initially bare Cu(111), then modified (added H: 27.3 per nm²), recoil ejection of H from the surface, kick along the outward normal to the H atom, which has 3 H-Cu bonds to the surface and is outermost, 0.66 nm² cell at 0 K, one trajectory after a recoil of 2.684 eV | r2SCAN molecular dynamics (remark: may be off, as the trajectory didn't conserve energy well) | force pulling the H back (at 2.45 fs): 1.71 eV/Å | force pulling the H back (at 5.42 fs): 1.90 eV/Å | force pulling the H back (at 9.63 fs): 0.69 eV/Å | force pulling the H back (at 15.15 fs): 0.28 eV/Å | force pulling the H back (at 21.57 fs): 0.11 eV/Å